Simulation summary

Compound & Method & Remark & Result \\
\hline
an adatom of Ni on free-standing monolayer h-BN & rev-vdW-DF2 & - & charge state with the lowest formation energy at midgap E$_F$ 0.00 e \\
Fe_Se defect in a free-standing 2H-WSe$_2$ monolayer & dielectric-dependent range-separated hybrid r²SCAN & - & charge state with the lowest formation energy at midgap E$_F$ 0.00 e; maximum stable defect charge q$_{max}$ 1 e; lower end of the range of stable charges -1 e \\
Nb on S's site in free-standing monolayer 2H-MoS2 & DFT-HSE06 & - & charge state with the lowest formation energy at midgap E$_F$ 0.00 e; maximum stable defect charge q$_{max}$ 1 e; lower end of the range of stable charges 0.00 e \\
P_Mo defect in a free-standing 2H-MoTe$_2$ monolayer & r²SCAN+rVV10 & - & charge state with the lowest formation energy at midgap E$_F$ 0.00 e \\
O_Se + V_Se (same atomic plane) in a free-standing 2H-MoSe$_2$ ML & rev-vdW-DF2 & - & charge state with the lowest formation energy at midgap E$_F$ 0.00 e \\
Nb on W's site in free-standing monolayer 2H-WS2 & r²SCAN+rVV10 & - & charge state with the lowest formation energy at midgap E$_F$ -1 e \\
V_Hf defect in a suspended 1T-HfS$_2$ monolayer & DFT-HSE06 & - & charge state with the lowest formation energy at midgap E$_F$ 0.00 e; maximum stable defect charge q$_{max}$ 2 e; lower end of the range of stable charges -2 e \\
Se-substitutional C in freestanding ML InSe & dielectric-dependent range-separated hybrid r²SCAN & a charge is only barely stable & charge state with the lowest formation energy at midgap E$_F$ 0.00 e; maximum stable defect charge q$_{max}$ 2 e; lower end of the range of stable charges -1 e \\
intralayer Se interstitial in free-standing monolayer GaSe & rev-vdW-DF2 & - & charge state with the lowest formation energy at midgap E$_F$ 0.00 e \\
Bi-substitutional Sn in freestanding ML BiOCl & DFT-HSE06 & - & charge state with the lowest formation energy at midgap E$_F$ 1 e; maximum stable defect charge q$_{max}$ 1 e; lower end of the range of stable charges -1 e \\
single Y adatom on a freestanding 1T-SnS$_2$ monolayer & dielectric-dependent range-separated hybrid r²SCAN & a further charge may be stable & charge state with the lowest formation energy at midgap E$_F$ 1 e; maximum stable defect charge q$_{max}$ 2 e; lower end of the range of stable charges -1 e \\
Sn on Se's site in free-standing monolayer 1T-PtSe2 & dielectric-dependent range-separated hybrid r²SCAN & a charge is only barely stable & charge state with the lowest formation energy at midgap E$_F$ 0.00 e; maximum stable defect charge q$_{max}$ 1 e; lower end of the range of stable charges -2 e \\